Calculated properties

NbIrSn (F4̄3m); r2SCAN; compression modulus: 187 GPa
CaFe2O4-type BaLa₂O₄, ion: Cu, by: interstitial, directions: 1; a search for hops corrected in HSE06 (with a learned potential, which alone relaxed some or all structures); lowest barrier to long-range interstitial Cu migration with the HSE06 hybrid functional: 1.19 eV
Si₂BC₂P (Cmc2₁), hydrogen interstitial defect; r2SCAN+rVV10, against HSE06's band edges; donor depth below Ec: 0.83 eV; acceptor ionization energy: 1.61 eV; depth of the deepest CTL from the closest band edge: 0.83 eV; formation energy of interstitial H⁺ with the Fermi level at the valence band maximum: 1.18 eV
CaGeO₃ (R3̄), chlorine interstitial defect; the study of a defect (r2SCAN, against HSE06's band edges); E_form (mid-gap Fermi level, growth conditions favoring the defect): 4.96 eV; interstitial incorporation energy of chlorine from its elemental phase, with the Fermi level at the centre of the band gap: 3.76 eV
AgBO₂ (Cc); r2SCAN; magnetization M: 0.00 μB per atom
Bi₄InTe₇ (P3̄m1); r2SCAN+rVV10; compression modulus: 32 GPa
Na₃HI₂ (Cmcm); r2SCAN; magnetization M: 0.00 μB per atom
Ge2SiSe4Br4 (P222); a learned potential, harmonic, on a structure that the potential relaxed and DFT didn't; minimum optical mode frequency at Γ from a machine-learning force field (MLFF, imaginary modes negative): 24 cm⁻¹; highest Γ-point phonon frequency without LO-TO splitting (machine-learning potential): 488 cm⁻¹; MLIP-predicted frequency of the softest cell-doubling mode (negative for an unstable mode): -14 cm⁻¹; largest imaginary phonon frequency from a machine-learning potential (given as negative, 0 if none): -14 cm⁻¹; highest phonon wavenumber calculated with a machine-learning force field: 507 cm⁻¹
fergusonite YNbO₄; r2SCAN; magnetization M: 0.00 μB per atom
ScB₂ (I4₁/amd), (101) facet; r2SCAN; E_surf: 2.68 J/m^2
KSrCaNF2 (P21/m); r2SCAN; density ρ: 3.44 g/cc; ΔE vs. competing phases: 19 meV per atom; atomization energy per atom: 4.29 eV per atom
La₂₇As₂₂Te₇ (C2/m), no spin; r2SCAN+rVV10; cell volume per atom: 31.5 Å3/atom
Pd₃Sn₂Ge (Pnma), (013) facet, slab: large; RPBE; RPBE adsorption energy of H: 0.03 eV; CO adsorption energy (RPBE): -0.44 eV; RPBE adsorption energy difference ΔE_H − ΔE_CO: 0.46 eV
PdCu3Zn2 (C2/m); r2SCAN; modulus of rigidity: 44 GPa; modulus of elasticity: 121 GPa
Ta3C2N (Immm); r2SCAN; compression modulus: 332 GPa
Cu₂BeGeSe₄ (I4̄2m); r2SCAN; cell volume per atom: 20.3 Å3/atom